At the r2SCAN level, ordered Sc₀.₅Al₀.₅N (R-3m) (sheared by +4.5% between the [1-100] and [11-20] axes) shows a computed electronic band gap of 1.06 eV. At the r2SCAN level, InSnSb2 (R-3m) (remark: without LO-TO splitting) shows a highest-frequency Γ mode without LO–TO splitting of 124 cm-1. According to r2SCAN, RbNaTeCl₆ (P312) (uniaxial [1-100] strain of -1.2%) has an a of 6.952 Å, a c of 7.131 Å, a crystallographic density D_x of 2.475 g/cm³, a mean nearest-neighbour (NN) spacing of 2.667 Å, a shortest Na–neighbor distance in the first coordination shell of 2.782 Å and a longest Na bond length in the first coordination shell of 2.790 Å. At the OFR2 level, TaW₃Mo₄ (Pmmm) (ε_biax = -0.75% in the (100) plane) shows a N(E) within ~0.2 eV of E_F of 0.509 states/eV per atom.